Simulation summary

formula & space group & case & method & result \\
\hline
Y2C3N6 & C2/m & Sn incorporated on the Y sublattice (Sn_Y), 1 in 6 & PBEsol & lattice parameter a 14.16 Å; b 3.745 Å; c-axis lattice parameter 5.204 Å; ⟨d⟩ from the doped site to its 7 NNs 2.416 Å; change in cell volume per atom 0.081 % \\
CrRh3 & Pm-3m & - & r2SCAN & volume per atom 14 Å³ per atom \\
PtGaGe(110) & F-43m & 8.4 Å film & r2SCAN+SOC & surface energy per unit area 1.1 J/m2 \\
ZrMoN(100) & P4/nmm & 4.8 Å film & HSE06 & density of states N(E) averaged over approximately EF ± 0.2 eV 0.744 states/eV per atom \\
AgCd2GaS2Se2 & Pm & Al incorporated on the Ga sublattice (Al_Ga), 1 in 4 & HSE06 & substitution energy -0.8 eV \\
CuHg2AlSe4 & I-4 & - & PBEsol & Hill-averaged shear modulus GH 20.22 GPa; Young's modulus (Voigt–Reuss–Hill average) 54.64 GPa; elastic stiffness coefficient c11 78.29 GPa; elastic stiffness coefficient c12 53.73 GPa; elastic stiffness coefficient c13 52.95 GPa; elastic stiffness coefficient c33 74.67 GPa \\
BaIrPdIn2 & P4/nmm & neutral missing In atom (V_In) (4-fold site), 30-atom cell, from the pure elements & r2SCAN+rVV10 & defect formation energy 2.7 eV \\
Nb2Cu3Al(10-10) & P63/mmc & 4.3 Å film & PBEsol+DMFT & maximum PM-phase persistent d-shell moment 0.203 μ_B; maximum short-time (τ = 0) d-shell moment 1.801 μ_B; quasiparticle mass enhancement 1.129 \\